r2SCAN+rVV10 run on SiF4/hydroxylated m-HfO2(-111), OH density 2.3 nm⁻² terminal and 2.3 nm⁻² bridging, molecular adsorbate, areal density 0.76 nm⁻² (remark: not checked against measurements) finished: energy of adsorption, negative when adsorption is favorable = -2.29 eV
r2SCAN molecular dynamics run on graphite(0001) surface, one impact of a neutral 30 eV Ar atom, incident along the normal, on a line that passes 0.70 Å from C at the top and 0.72 Å from C at the top, slab at 0 K, at the moment of the greatest force on the projectile (remark: one trajectory, not a mean) finished: net force on the projectile = 27.7 eV/Å, distance between the projectile and the nearest C atom = 1.63 angstrom, depth of the projectile relative to the highest host atom (positive below, negative above) = -1.14 angstrom, projectile's kinetic energy = 9.65 eV
PBEsol run on the Σ27 (115)[1-10] symmetric tilt grain boundary in rock-salt TaC (remark: not checked against measurements) finished: excess energy of the grain boundary per unit area = 2.135 J m⁻²
ωB97X-D3(BJ) run on gaseous SiF(OMe)3⁺, doublet, cation of: fluorotrimethoxysilane finished: maximum O–Si–O valence angle = 118 deg
LDA run on rutile TiO2 with 1 Ti replaced by Gd and 1 O by F in a supercell of 8 formula units, lowest-energy arrangement identified, zero stress, space group P1, ideal rutile cell setting with a ≤ b (remark: the same calculation in r2SCAN+rVV10 missed its lab check; the cell is polar, so this may be a frozen ferroelectric's response; undoped rutile TiO2 comes out much too soft) finished: soft-mode frequency along the a axis = 60 1/cm, soft phonon frequency for polarization along b = 198 1/cm, ω_soft (E ∥ c) = 177 1/cm, relative contribution of the soft mode to the lattice dielectric constant along a = 0.15, relative weight of the soft mode in the phonon part of the permittivity (E ∥ b) = 0.24, proportion of the ionic dielectric response along c arising from the soft phonon = 0.23
r2SCAN run on slab of Si(100)-(2×1) with each dimer atom capped by one Cl and 6.8 caps per nm² subsequently exchanged for F, recoil ejection of SiF from the surface, whole SiF group kicked along the outward surface normal, 3 Si–Si bonds to the surface, group's Si atom 1.51 Å below the topmost atom, 1.18 nm² cell, 0 K finished: mean length of its Si-Si bonds to the surface (before the kick) = 2.37 Å, Si-F bond length within the group (before the kick) = 1.61 Å, initial net Bader charge of the group = -0.03 e
LDA on r2SCAN+rVV10 geometries run on (110) 180° DW in the tetragonal phase of BaTiO3, equibiaxial strain of -0.5% transverse to the polar axis (remark: not checked against measurements; the cell's two walls may interact) finished: domain-wall energy = 11.1 mJ/m²
transition-state theory with Eckart tunneling on PW6B95-D3(BJ)//ωB97X-D3(BJ) run on the gas-phase silylation YCl3 + SiH4 → Y(SiH3)Cl2 + HCl (remark: not checked against measurements; in ωB97M-V at 300 °C it's limited by the products' separation, so only an upper bound) finished: base-10 logarithm of the limiting high-pressure rate constant k∞ in cm³ molecule⁻¹ s⁻¹ at 100 °C = -39.6, base-10 logarithm of the limiting high-pressure rate constant k∞ in cm³ molecule⁻¹ s⁻¹ at 200 °C = -32.9, base-10 logarithm of the limiting high-pressure rate constant k∞ in cm³ molecule⁻¹ s⁻¹ at 300 °C = -28.5, base-10 logarithm of the limiting high-pressure rate constant k∞ in cm³ molecule⁻¹ s⁻¹ at 400 °C = -25.4
RPBE on r2SCAN+rVV10 geometries run on a shorted capacitor of polar (Pca21) Hf0.5Zr0.5O2 (111) between Cr(111) electrodes, 6 cation planes thick, ordered alloy, bcc Cr strained to fit the film, abrupt single-domain model, polarization counted from cubic fluorite (remark: not checked against measurements; the electrode is strained by up to 6.0%; sensitive to spin) finished: internal electric field along the film normal (positive along the polarization) = 2.6 MV/cm
HSE06 on r2SCAN geometries run on 4H-SiC (space group P6₃mc) in which Ga replaces 2.08% of the C atoms (1.0×10²¹ cm⁻³), neutral impurity under periodic boundary conditions, hexagonal-layer site surrounded by 4 Si, site-symmetry group 3m, cell held at the undoped r2SCAN lattice, without spin-orbit coupling (remark: not checked against measurements; another form is close in energy, and other methods may prefer it) finished: magnetic moment per dopant atom = 1 μB, local magnetization on Ga = 0.23 μB, contribution of Ga's neighbours to the magnetic moment = 0.18 μB
rev-vdW-DF2//r2SCAN+rVV10 run on amorphous Si3N4 with 4.3 NH2 and 4.3 NH per nm², reaction [C4H10N]H* + Hf(NMe2)4 → [C4H10N]Hf(NMe2)3* + HNMe2 (Hf(NMe2)4 = tetrakis(dimethylamido)hafnium) at a full inhibitor layer of butylamine (bound by BuNH2 → C4H11N*; 1.7 per nm²), less one molecule per cell,, 1.16 nm² cell (remark: not checked against measurements; its edge-sharing tetrahedra may be unusually reactive; one patch of a glass that a learned potential made; the slab has a lower form) finished: apparent activation energy relative to the separated reactants = -0.49 eV, barrier height measured from the adsorbed state = 0.70 eV, final-state energy with products adsorbed, relative to reactants at infinite separation = -1.22 eV, E(separated products) − E(separated reactants) = 0.10 eV
B3LYP-D4/C-PCM run on fifth transition state in the aqueous cleavage of the Si-N bond of Si(NH2)3-NHSi(CH3)3 (a cluster model of SiCN) by HF with H3O⁺, 3 further explicit waters, etchant at 1 mol/L, its parts already together, associative path; at this point: H transfer finished: length of the Si–N bond to the leaving group = 1.931 angstrom, magnitude of the imaginary frequency ν‡ = 799 1/cm
harmonic transition-state theory on RPBE//rev-vdW-DF2 run on surface decomposition of AlHCl2* to AlHCl* + Cl* on the Al termination of Al3Ti(110) finished: 200 °C forward rate constant, log10(k/s⁻¹) = 9.8, 300 °C forward rate constant, log10(k/s⁻¹) = 10.3, 400 °C forward rate constant, log10(k/s⁻¹) = 10.7, log10(k_rev/s⁻¹) at 300 °C, per site at unit coverages = 11.6, log10 of the reaction probability per incident gas molecule at 300 °C = 0.0
rev-vdW-DF2 run on the reaction H2O* + O* → 2 OH* on Ir(111) (remark: not checked against measurements) finished: reaction energy relative to isolated adsorbed species, without coadsorbate interactions = 0.49 eV
HSE06 run on cuprite (red copper oxide), Ti_Cu (remark: a further charge may be stable; this method missed its lab check) finished: q_max (stable charge states) = 2 e, lowest thermodynamically stable charge state = 0.00 e
DD-RSH-CAM run on Ge4Se3S [P-1], Cl_Se, atomically ordered alloy, substitution at the 2i Wyckoff site, 3 neighbouring Ge atoms, average site–Ge distance 2.56 Å (remark: this method missed its lab check) finished: (1+/1-) defect level above the top of the valence band = 1.26 eV, (1+/1-) defect level below the bottom of the conduction band = 0.15 eV